First-principles data

Formula, Space group, Theory, Result
Hf3Ru3GeSi2, P-62m, DFT (r2SCAN), ⟨q_Bader⟩(Hf) 1.68 e; ⟨q_Bader⟩(Ru) -0.92 e; ⟨q_Bader⟩(Ge) -0.27 e; ⟨q_Bader⟩(Si) -1.00 e
perovskite SrHfS3, Pnma, DFT (r2SCAN), ⟨q_Bader⟩(Sr) 1.56 e; ⟨q_Bader⟩(Hf) 2.26 e; ⟨q_Bader⟩(S) -1.27 e
C₂H₁₀K₄N₂OPbSe₄, #2, r2SCAN+rVV10, ⟨q_Bader⟩(K) 0.82 e; ⟨q_Bader⟩(Pb) 0.93 e; ⟨q_Bader⟩(C) 0.35 e; ⟨q_Bader⟩(O) -1.29 e; ⟨q_Bader⟩(N) -1.14 e; ⟨q_Bader⟩(H) 0.27 e
HfNiRhIr, Pmmm, DFT (r2SCAN), ⟨q_Bader⟩(Hf) 1.79 e; ⟨q_Bader⟩(Ni) -0.13 e; ⟨q_Bader⟩(Rh) -0.63 e; ⟨q_Bader⟩(Ir) -1.02 e
Zn₂Ni₅Nb, #139, DFT (r2SCAN), ⟨q_Bader⟩(Nb) 1.28 e; ⟨q_Bader⟩(Ni) -0.34 e; ⟨q_Bader⟩(Zn) 0.20 e
SrAg2ZnF6, P21/c, DFT (r2SCAN), ⟨q_Bader⟩(Ag) 0.77 e; ⟨q_Bader⟩(Sr) 1.70 e; ⟨q_Bader⟩(Zn) 1.52 e; ⟨q_Bader⟩(F) -0.79 e
InPd₉Sc₂, #123, DFT (r2SCAN), ⟨q_Bader⟩(Sc) 1.66 e; ⟨q_Bader⟩(Pd) -0.46 e; ⟨q_Bader⟩(In) 0.83 e
Sn₃NbTi₁₂, #47, DFT (r2SCAN), ⟨q_Bader⟩(Ti) 0.59 e; ⟨q_Bader⟩(Nb) -1.66 e; ⟨q_Bader⟩(Sn) -1.80 e